crystal  space group  system  functional  result  experiment
Pb2ZrTiO6 (lead zirconium titanium oxide)  P4mm  -  PBE  lattice constant a 5.672 angstrom; lattice constant c 4.433 angstrom; density 7.561 g/cm3; mean nearest-neighbor separation 2.047 angstrom  -
MgSn3Cd2O6 (magnesium tin cadmium oxide)  P4mm  at a pressure of 4.5 GPa  PBE+D3(BJ)  lattice constant a 3.945 angstrom; lattice constant c 11.33 angstrom; density 6.604 g/cm3; mean nearest-neighbor separation 2.168 angstrom; shortest Sn–X distance (X in the first shell) 2.237 angstrom; maximum first-shell bond length around tin 2.276 angstrom  -
Hf2CoPtSi4  Pm  +3% biaxial strain in the (001) plane  LDA  lattice constant a 6.179 angstrom; b-axis lattice constant 3.056 angstrom; lattice constant c 6.546 angstrom; density 9.717 g/cm3; mean nearest-neighbor separation 2.448 angstrom; shortest Hf–X distance (X in the first shell) 2.614 angstrom  -
LiVO2  R-3m  -  PBEsol  lattice constant a 2.764 angstrom; lattice constant c 14.89 angstrom; density 4.546 g/cm3; mean nearest-neighbor separation 2.008 angstrom; shortest V–X distance (X in the first shell) 1.994 angstrom; maximum first-shell bond length around vanadium 1.994 angstrom  a = 2.83, c = 14.87 Å (298 K), density = 4.4 g/cm³
Ti8C5 (titanium carbide)  R-3m  -  PBE  lattice constant a 6.134 angstrom; lattice constant c 14.87 angstrom; density 4.554 g/cm3; mean nearest-neighbor separation 2.116 angstrom; shortest C–X distance (X in the first shell) 2.106 angstrom; maximum first-shell bond length around carbon 2.166 angstrom  a = 6.115, c = 14.9 Å (trigonal ordered)
Zr-V-W-Re compound Zr4V4W3Re  C2/m  +1% axial strain in the [100] direction  PBE  lattice constant a 9.275 angstrom; b-axis lattice constant 5.288 angstrom; lattice constant c 9.106 angstrom; density 10.32 g/cm3; mean nearest-neighbor separation 2.778 angstrom; shortest Re–X distance (X in the first shell) 2.617 angstrom  -
Ga3Al2BN6  Cm  at a pressure of 4 GPa  PBEsol  lattice constant a 11.16 angstrom; b-axis lattice constant 3.033 angstrom; lattice constant c 7.287 angstrom; density 4.997 g/cm3; mean nearest-neighbor separation 1.786 angstrom; shortest B–X distance (X in the first shell) 1.602 angstrom  -
Ni-Cu compound Ni3Cu4  I4/mmm  -  PBEsol  lattice constant a 2.487 angstrom; lattice constant c 24.64 angstrom; density 9.381 g/cm3; mean nearest-neighbor separation 2.464 angstrom  -
TaNbAsP  Imm2  at a pressure of 5 GPa  PBE  lattice constant a 3.363 angstrom; b-axis lattice constant 3.396 angstrom; lattice constant c 11.47 angstrom; density 9.624 g/cm3; mean nearest-neighbor separation 2.542 angstrom; shortest P–X distance (X in the first shell) 2.513 angstrom  -
ScAlN2 (scandium aluminum nitride)  P3m1  at a pressure of 6 GPa  PBE  lattice constant a 3.310 angstrom; lattice constant c 5.114 angstrom; density 3.420 g/cm3; mean nearest-neighbor separation 1.932 angstrom; shortest N–X distance (X in the first shell) 1.873 angstrom; maximum first-shell bond length around nitrogen 2.141 angstrom  -
TiMoS4 (titanium molybdenum sulfide)  P-6m2  -1% axial strain in the [1-100] direction  rev-vdW-DF2  lattice constant a 3.217 angstrom; lattice constant c 12.13 angstrom; density 4.129 g/cm3; mean nearest-neighbor separation 2.413 angstrom; shortest S–X distance (X in the first shell) 2.410 angstrom; maximum first-shell bond length around sulfur 2.425 angstrom  -
HfZrSnO6 (hafnium zirconium tin oxide)  P3m1  at a pressure of 15 GPa  PBE  lattice constant a 3.513 angstrom; lattice constant c 8.854 angstrom; density 8.500 g/cm3; mean nearest-neighbor separation 2.161 angstrom; shortest O–X distance (X in the first shell) 2.155 angstrom; maximum first-shell bond length around oxygen 2.529 angstrom  -